Simulation summary

Experiment gives unstrained ZnSe (F-43m) an electronic permittivity of 5.7 and a refractive index of 2.4 (infrared). According to DFT-PBEsol, zinc-blende ZnSe [F-43m] (-2.25% biaxial strain in the (110) plane) (remark: doubtful) has a ⟨ε_∞⟩ of 7.394 and a zero-frequency electronic refractive index (directional average) of 2.719.

According to DFT-PBEsol, Cd4HgS5 [Imm2] (remark: doubtful) has a ⟨ε_∞⟩ of 7.305.